Calculations on a (10-10)-oriented surface of RuCu intermetallic in No. 166 (5.3 Å film) with PET-OMAD-S (machine-learned potential) yield a surface energy per unit area of 2.35 J m⁻².
Calculations on a (11-20)-oriented surface of HgZnSeTe in No. 156 (10.8 Å film) with DFT (PBEsol) yield a conduction band minimum below the vacuum level of 4.49 eV.
Calculations on a sheet of LiBiCl2Br2 in No. 65 (5 layers) with PBEsol+D3(BJ) yield a conduction band minimum below the vacuum level of 4.26 eV.
Calculations on orthorhombic nickel germanide with revPBE yield a density of states N(E) averaged over approximately E_F ± 0.2 eV of 0.275 states/eV per atom.
With DFT (PBEsol), we obtain for K10Au2As3P in No. 156 a heat of formation of -0.41 eV atom⁻¹.
Calculations on a neutral Cu interstitial in Zr3Si3N8 in R3 (28-atom cell, from the pure elements) with DFT (LDA) (remark: doubtful: it includes the strain energy of another functional's geometry) yield an energy of formation of 2.82 eV.
Calculations on the neutral Si vacancy (VSi) (next to 4 C) in Si4C3Ge in No. 115 (32-atom cell, from the pure elements) with DFT (r2SCAN) (remark: doubtful) yield an energy of formation of 3.95 eV.
Calculations on the (100) surface of Ga2NP in Pmn21 (3.5 Å film) with PBE+D4 yield a calculated minimum direct energy gap of 2.738 eV.
With DFT (PBEsol), we obtain for Ta2NbC3 in Immm an a of 3.140 angstrom, a cell length b of 4.445 angstrom, a lattice constant c of 9.429 angstrom, a crystallographic density D_x of 12.39 g/cm^3, a mean nearest-neighbour (NN) spacing of 2.215 angstrom and a minimum interatomic distance of 2.212 angstrom.
Calculations on a (010)-oriented surface of SnGeO4 in No. 65 (13.1 Å film) with HSE06@PBE yield an ionisation energy of 8.80 eV.
With DFT (PBE), we obtain for the indium gallium phosphide In3GaP4 in No. 215 a bulk modulus K of 63 GPa.
Calculations on a (110)-oriented surface of β-brass (CuZn) (10.5 Å film) with r²SCAN+D3(BJ) (remark: doubtful) yield a density of states N(E) averaged over approximately E_F ± 0.2 eV of 0.262 states/eV per atom.
Calculations on the tin tungsten oxide SnWO5 in No. 26 with DFT (LDA) yield a modulus of rigidity (Hill average) of 74.84 GPa, an E_Hill of 191.5 GPa, a frequency of the highest optical mode at Γ in the computed cell of 940.1 cm⁻¹, a Poisson's ratio (Hill) of 0.280, a polycrystalline longitudinal sound velocity of 5.879 km s⁻¹ and a transverse sound velocity v_t of the polycrystalline aggregate of 3.252 km s⁻¹.
Calculations on the lithium copper titanium sulfide LiCuTi4S8 in No. 216 with AM05 yield a heat of formation of -1.36 eV atom⁻¹.
With DFT (PBEsol), we obtain for the indium aluminum arsenide InAl3As4 in No. 8 an a of 13.55 angstrom, a cell length b of 4.087 angstrom, a lattice constant c of 7.076 angstrom, a crystallographic density D_x of 4.264 g/cm^3, a mean nearest-neighbour (NN) spacing of 2.472 angstrom and an angle between the a and c axes of the conventional cell of 100.0 °.
Calculations on W substituting for Hf in rock-salt HfC in Fm-3m (1 in 16) with WC yield a density of states N(E) averaged over approximately E_F ± 0.4 eV of 0.192 states/eV per atom.
With DFT (r2SCAN), we obtain for a neutral Co-on-Al antisite (CoAl) in TiCo4Al intermetallic in No. 216 (24-atom cell, from the pure elements) (remark: doubtful: the cells may be in different spin or electronic states, so their differences needn't come from the stated change) an energy of formation of -1.72 eV.
With DFT (PBE), we obtain for Ti3W3Al2C4 in P-3m1 an a of 3.027 angstrom and a lattice constant c of 18.75 angstrom.
With PBE+D3, we obtain for a (100)-oriented surface of CaCO in No. 107 (3.6 Å film) a WF of 3.03 eV.
Calculations on the neutral Y vacancy (VY) in YAlO3 (yttrium orthoaluminate) in No. 74 (40-atom cell, from the pure elements) with SevenNet-l3i5 (machine-learned potential) yield an energy of formation of 11.86 eV.
When bulk SiC (3C, F-43m) is measured, the smallest direct gap is 6.0 eV (298 K). Calculations on the (110) surface of 3C-SiC in F-43m (6.2 Å film, hydrogen-capped) with GLLB-SC yield a calculated minimum direct energy gap of 4.116 eV.
Calculations on BaPb2Zn3O6 in C2 with DFT (PBEsol) (remark: doubtful) yield an electron effective mass m* of 0.81 m_0.
Calculations on the (10-11) surface of GeSb2Se2Te2 in R-3m (3.5 Å film) with DFT (PBEsol) yield a surface energy per unit area of 0.42 J m⁻².
With revPBE, we obtain for CsCl-type AlRu a density of states N(E) averaged over approximately E_F ± 0.4 eV of 0.754 states/eV per atom.